Computed values

TiSnS2Se2, sheet by PBE → average nearest-neighbor distance ⟨d_NN⟩ 2.523 Å, thickness between the outermost atoms 3.198 Å, unit-cell edge length a 3.565 Å, lattice parameter b 6.462 Å, average of the 6 shortest interatomic distances from the Ti site 2.547 Å